Simulation summary

We ran HSE06 on a Si vacancy near the interface of SiO2 on the polar faces of 4H-SiC (model 4) (3.8 Å into the 4H-SiC from interface 2, the C face, (000-1), of 4H-SiC against SiO2, at a site bonded to 4 C) (remark: one site in one model; the defect moves or rebonds away from this site; this method missed its lab check; includes rebonding) and found that its vertical +1 → 0 trap level referenced to the VBM of 4H-SiC is 2.64 eV, its Franck-Condon shift in the final state of the +1 → 0 charge transition is 0.64 eV, its vertical 0 → +1 trap level referenced to the VBM of 4H-SiC is 1.29 eV, its Franck-Condon shift in the final state of the 0 → +1 charge transition is 0.72 eV and its mass-weighted structural difference between the equilibrium geometries in charge states +1 and 0 is 11.0 amu^½ Å.